{"compound": "In2AlAsSb2", "space_group": "P3m1", "method": "PET-OMat-S (machine-learned potential)", "shear modulus (VRH average) [GPa]": 20.38, "Hill-averaged Young's modulus [GPa]": 52.65, "single-crystal elastic constant C11 [GPa]": 70.27, "single-crystal elastic constant C12 [GPa]": 28.32, "single-crystal elastic constant C13 [GPa]": 25.10, "single-crystal elastic constant C33 [GPa]": 82.59}
{"compound": "CdMnTe2", "space_group": "P4/mmm", "method": "SevenNet-l3i5 (machine-learned potential)", "remark": "not the ground state", "shear modulus (VRH average) [GPa]": 22.19, "Hill-averaged Young's modulus [GPa]": 58.08, "energy per atom referenced to the R3m structure [meV/atom]": 122.8, "ν_VRH": 0.309, "polycrystalline P-wave velocity [km/s]": 3.507, "transverse acoustic velocity v_T in polycrystalline form [km/s]": 1.845}
{"compound": "rhombohedral Nb4Si5W", "space_group": "R-3m, rhombohedral", "method": "PET-MAD-S 1.6 (machine-learned potential)", "shear modulus (VRH average) [GPa]": 56.56, "Hill-averaged Young's modulus [GPa]": 150.6, "single-crystal elastic constant C11 [GPa]": 222.8, "single-crystal elastic constant C12 [GPa]": 92.43, "single-crystal elastic constant C13 [GPa]": 131.6, "single-crystal elastic constant C33 [GPa]": 180.1}
{"compound": "Al", "space_group": "Fm-3m", "method": "EAM (force field)", "shear modulus (VRH average) [GPa]": 25.66, "Hill-averaged Young's modulus [GPa]": 69.08, "single-crystal elastic constant C11 [GPa]": 104.6, "single-crystal elastic constant C12 [GPa]": 59.97, "single-crystal elastic constant C44 [GPa]": 28.15, "ν_VRH": 0.346, "experiment": "shear modulus = 25 GPa, Young's modulus = 69 GPa (293 K), C11 = 106.9 GPa (single crystal, 293 K, ultrasonic), C12 = 61 GPa (fcc, single crystal, 298 K), C44 = 28 GPa (fcc, single crystal, 298 K), Poisson's ratio = 0.33 (fcc)"}
{"compound": "tetragonal GaSe2Tl", "space_group": "I4/mcm, tetragonal", "method": "LDA", "shear modulus (VRH average) [GPa]": 18.80, "Hill-averaged Young's modulus [GPa]": 48.58, "single-crystal elastic constant C11 [GPa]": 57.92, "single-crystal elastic constant C12 [GPa]": 24.55, "single-crystal elastic constant C13 [GPa]": 23.60, "single-crystal elastic constant C33 [GPa]": 101.0}
{"compound": "trigonal Nd2Se3", "space_group": "P-3m1, trigonal", "method": "SevenNet-0 (machine-learned potential)", "shear modulus (VRH average) [GPa]": 13.01, "Hill-averaged Young's modulus [GPa]": 35.85, "single-crystal elastic constant C11 [GPa]": 84.09, "single-crystal elastic constant C12 [GPa]": 58.33, "single-crystal elastic constant C13 [GPa]": 52.24, "single-crystal elastic constant C33 [GPa]": 44.26}
{"compound": "Pt4S4SeTe3", "space_group": "R3m", "method": "PET-MAD-S 1.6 (machine-learned potential)", "shear modulus (VRH average) [GPa]": 20.66, "Hill-averaged Young's modulus [GPa]": 54.07, "single-crystal elastic constant C11 [GPa]": 81.54, "single-crystal elastic constant C12 [GPa]": 34.51, "single-crystal elastic constant C13 [GPa]": 28.76, "single-crystal elastic constant C33 [GPa]": 77.16}
{"compound": "orthorhombic TaW3", "space_group": "Ama2, orthorhombic", "method": "PET-MAD-S 1.6 (machine-learned potential)", "shear modulus (VRH average) [GPa]": 112.2, "Hill-averaged Young's modulus [GPa]": 288.8, "ν_VRH": 0.288, "polycrystalline P-wave velocity [km/s]": 4.540, "transverse acoustic velocity v_T in polycrystalline form [km/s]": 2.479, "Debye temperature derived from elastic moduli [K]": 322.3}
{"compound": "zinc-blende SZn", "space_group": "F-43m, cubic", "method": "GGA-PBEsol", "shear modulus (VRH average) [GPa]": 34.61, "Hill-averaged Young's modulus [GPa]": 90.51, "single-crystal elastic constant C11 [GPa]": 106.4, "single-crystal elastic constant C12 [GPa]": 64.38, "single-crystal elastic constant C44 [GPa]": 48.40, "experiment": "shear modulus = 31.5 GPa (sphalerite, 298 K), Young's modulus = 75 GPa (zincblende), C11 = 104.6 GPa (cubic, 293 K), C12 = 64.8 GPa (cubic (-43m), single crystal), C44 = 43.6 GPa (cubic, single crystal)"}
{"compound": "tetragonal AgIO4", "space_group": "I-42m, tetragonal", "method": "vdW-DF-C09", "remark": "doubtful", "shear modulus (VRH average) [GPa]": 6.58, "Hill-averaged Young's modulus [GPa]": 18.89, "single-crystal elastic constant C11 [GPa]": 64.92, "single-crystal elastic constant C12 [GPa]": 62.98, "single-crystal elastic constant C13 [GPa]": 33.50, "single-crystal elastic constant C33 [GPa]": 61.50}
{"compound": "tetragonal KLaO6Sn2", "space_group": "P4/mmm, tetragonal", "method": "MACE-MPA-0 (machine-learned potential)", "shear modulus (VRH average) [GPa]": 82.00, "Hill-averaged Young's modulus [GPa]": 207.5, "ν_VRH": 0.266, "polycrystalline P-wave velocity [km/s]": 6.464, "transverse acoustic velocity v_T in polycrystalline form [km/s]": 3.652, "Debye temperature derived from elastic moduli [K]": 504.0}
{"compound": "orthorhombic Cd4SeTe5Zn2", "space_group": "Pmm2, orthorhombic", "method": "PET-MAD-S 1.6 (machine-learned potential)", "shear modulus (VRH average) [GPa]": 17.10, "Hill-averaged Young's modulus [GPa]": 45.20, "ν_VRH": 0.321, "polycrystalline P-wave velocity [km/s]": 3.393, "transverse acoustic velocity v_T in polycrystalline form [km/s]": 1.741, "Debye temperature derived from elastic moduli [K]": 183.2}
{"compound": "cubic CoPt", "space_group": "Pm-3m, cubic", "method": "EAM (force field)", "remark": "doubtful: the cell is unstable against strain in DFT", "shear modulus (VRH average) [GPa]": 40.97, "Hill-averaged Young's modulus [GPa]": 116.1, "single-crystal elastic constant C11 [GPa]": 245.7, "single-crystal elastic constant C12 [GPa]": 226.7, "single-crystal elastic constant C44 [GPa]": 95.88, "experiment": "CoPt (phase not stated): Young's modulus = 196.13 GPa (tempered after quenching, partly ordered)"}
{"compound": "GeSiO3", "space_group": "Pm-3m", "method": "MACE-MPA-0 (machine-learned potential)", "shear modulus (VRH average) [GPa]": 114.6, "Hill-averaged Young's modulus [GPa]": 297.6, "single-crystal elastic constant C11 [GPa]": 323.1, "single-crystal elastic constant C12 [GPa]": 208.1, "single-crystal elastic constant C44 [GPa]": 181.3, "ν_VRH": 0.299}
{"compound": "trigonal AlNiPt", "space_group": "P3m1, trigonal", "method": "PET-OMat-S (machine-learned potential)", "shear modulus (VRH average) [GPa]": 59.46, "Hill-averaged Young's modulus [GPa]": 160.0, "single-crystal elastic constant C11 [GPa]": 243.6, "single-crystal elastic constant C12 [GPa]": 129.5, "single-crystal elastic constant C13 [GPa]": 120.1, "single-crystal elastic constant C33 [GPa]": 334.0}
{"compound": "FeNi3B4", "space_group": "Pm", "method": "PET-OMat-S (machine-learned potential)", "shear modulus (VRH average) [GPa]": 121.1, "Hill-averaged Young's modulus [GPa]": 315.0}